DFT results

* (100)-oriented ordered In0.6Al0.4Sb surface [I-4m2], 4.5-Å-thick slab: HSE EA 3.6 eV
* Ca5Al4 [C2/m], neutral vacancy on the aluminum sublattice (next to 1 Al), 36-atom supercell: r²SCAN maximum displacement of a host atom from its unrelaxed position 0.201 angstrom
* RuIr3Co3 [P63/m], neutral Ir vacancy, 28-atom cell: HSE average DOS within approximately ±0.4 eV of the Fermi level 0.485 states/eV per atom, spin polarisation near the Fermi level 1.29 %, maximum local spin moment 2.302 μB
* MoO3 [P1], neutral vacancy on the oxygen sublattice (site 12 of 12), 32-atom supercell: GGA-PBEsol maximum displacement of a host atom from its unrelaxed position 0.487 angstrom
* ordered Hf0.125Zr0.875Si [Cm]: r²SCAN volumetric mass density 6.157 g/cc, average nearest-neighbour interatomic distance 2.596 angstrom, length of lattice vector a 10.60 angstrom, b 7.585 angstrom, unit-cell edge length c 6.986 angstrom, interaxial angle β in the conventional cell 90.06 °
* La2PtPdP2 [P-6m2], neutral vacancy on the phosphorus sublattice (next to 3 Pt), 24-atom supercell: GGA-PBEsol average DOS within approximately ±0.4 eV of the Fermi level 0.429 states/eV per atom
* Ga2Al4N3As3 [P3m1], Hg substituting for Al (next to 4 As), 1 in 12: HSE average DOS within approximately ±0.4 eV of the Fermi level 0.091 states/eV per atom
* V4Al5 [I4/mmm], vanadium-site niobium, site fraction 1/12: PET-OMat-S (machine-learned potential) substitution energy -0.1 eV
* (110)-oriented Hf2MoPtSi2 surface [Pmc21], 10.1-Å-thick slab: HSE calculated band-gap energy 0.0 eV
* (10-10)-oriented Ti2CSb surface [P63/mmc], 13.9-Å-thick slab: HSE average DOS within approximately ±0.2 eV of the Fermi level 0.572 states/eV per atom
* Ti6C5O [C2/m], neutral vacancy on the titanium sublattice (site 2 of 2), 36-site supercell, all Δμ = 0 relative to the elemental phases: GGA-PBEsol E_f 7.0 eV
* La3Au3Zn8 [P-1], neutral antisite zinc on the lanthanum sublattice (17-fold site), 28-site supercell, all Δμ = 0 relative to the elemental phases: PET-MAD-S 1.6 (machine-learned potential) E_f 2.7 eV
* HfZr2Tl6Ga3 [Fmmm]: PET-MAD-S 1.6 (machine-learned potential) arithmetic mean of the Voigt and Reuss shear moduli 35.41 GPa, polycrystalline Young's modulus (Hill) 91.61 GPa, max. Γ phonon freq. (computed cell) 179.8 cm-1, ΔH_mix relative to ZrTl2Ga (I4/mmm) and HfTl2Ga (I4/mmm) 0.383 meV atom⁻¹, VRH Poisson's ratio 0.294, longitudinal wave velocity of the polycrystalline aggregate 3.251 km s⁻¹
* BaIrO3 [C2/c], oxygen-site bromine (site 5 of 5), site fraction 1/18: GGA-PBEsol substitution energy 2.8 eV
* α-Mg2C3, magnesium-site nickel, 12.5% Ni doping: DD-PBE0 calculated E_LUMO − E_HOMO 1.490 eV, total magnetization of the cell 2 μB, maximum local spin moment 1.425 μB
* TiPt2Al [P4/mmm], (110) surface, 4.0 Å film: HISS+SOC (remark: doubtful: it includes the strain energy of another functional's geometry) surface energy γ 2.0 J m⁻²